Calculated properties

According to r²SCAN+rVV10, CrVTe4 in Pnma has a ρ of 6.51 g/cc, a formation energy with respect to competing phases of 26 meV per atom, a cohesive energy of 3.56 eV/atom and a D(E_F) of 0.27 per eV per atom.
According to r2SCAN meta-GGA, Fe3O4F in Cmcm has a ρ of 4.41 g/cc, a formation energy with respect to competing phases of 85 meV per atom and a cohesive energy of 5.04 eV/atom.
At the r2SCAN meta-GGA level, AuGaSiF6 in P-1 shows a ρ of 5.33 g/cc, a formation energy with respect to competing phases of 165 meV per atom and a cohesive energy of 4.39 eV/atom.
According to r2SCAN meta-GGA, TiTa7Fe4Ir6Sn8 in P-421m has a ρ of 12.73 g/cc, a formation energy with respect to competing phases of 41 meV per atom, a cohesive energy of 6.11 eV/atom and a D(E_F) of 0.19 per eV per atom.